Calculated properties

Within rev-vdW-DF2, the (110) surface of B1 LuN (10.1 Å thick film) is found to have an electron affinity of 2.8 eV.
A Hg-on-Ga substitution (6-fold site) in Ga₂GeIn₂O₈ (P1) (1 out of 4) was studied in PBEsol, where its lattice constant a equals 3.294 Å, its length of lattice vector b equals 6.540 Å, its unit cell dimension c equals 7.986 Å, its average distance from the dopant site to its 6 nearest neighbors equals 2.324 Å and its relative variation of the volume per atom equals 2.976 %.
Within PET-OMAD-S (machine-learned potential), CNb₄Si₃ (Pm3̄m) is found to have a formation enthalpy of -0.1 eV atom⁻¹.
A Hf-on-Ti substitution in SiTi (Cmmm) (1 out of 16) was studied in PBE, where its lattice constant a equals 3.661 Å, its length of lattice vector b equals 4.245 Å, its unit cell dimension c equals 3.815 Å, its average distance from the dopant site to its 12 nearest neighbors equals 2.831 Å and its relative variation of the volume per atom equals 1.488 %.
Within AM05, the (100) surface of rutile O₂W (P4₂/mnm) (10.0 Å thick film) is found to have a theoretical VBM–CBM gap of 0.0 eV.
The (100) surface of As₅Ga₃In₂ (C2) (18.5 Å thick film) was studied in PBEsol, where its electron affinity equals 3.9 eV.
O₆Sr₂TiZr (Fm3̄m) was studied in PBE, where its volume equals 13 A^3/atom.
Within SevenNet-l3i5 (machine-learned potential), a neutral Al self-interstitial in Al₄InP₅ (Cm) (30-atom host supercell, chemical potentials taken from the elemental phases) is found to have a ΔE_f of 2.4 eV.
Pd2Si (Fm-3m) was studied in AM05 (remark: doubtful: the average over energy may be far from the value at the Fermi level itself, and can even change the other way), where its density of states within about 0.4 eV of the Fermi energy equals 0.453 states/eV per atom.
AlB₃N₄ (Pm) was studied in rev-vdW-DF2, where its lattice constant a equals 4.472 Å, its length of lattice vector b equals 2.631 Å and its unit cell dimension c equals 5.221 Å.
A neutral S vacancy (site 2 of 2) in Mg2SnS3 (Immm) (30-atom cell) was studied in revTPSS, where its theoretical HOMO-LUMO energy gap ΔE_HL equals 0.426 eV.
An Al-on-Sn substitution (next to 4 Ge) in GeSiSn (P3m1) (1 out of 8) was studied in LDA (remark: doubtful: it includes the strain energy of another functional's geometry), where its substitution energy E_sub equals -0.1 eV.
Within r²SCAN+rVV10, a free-standing 2D crystal of BiGe₂Sb₃Te₈ (Pm) (2 layers thick) (remark: doubtful) is found to have an electron affinity of 4.2 eV.
A (0001) film of MgAl2 (about 7 Å thick ({111} on the underlying cubic axes), with Tl for the outermost Al) was studied in PBE, where its density of states within about 0.2 eV of the Fermi energy equals 0.454 states/eV per atom.
Cd₃MgO₄ (Pm3̄m) was studied in CHGNet 0.3.0 (machine-learned potential), where its volume equals 13 A^3/atom.
Within PET-MAD-S 1.6 (machine-learned potential), MoP (P6₃/mmc) is found to have a formation enthalpy of -0.7 eV atom⁻¹.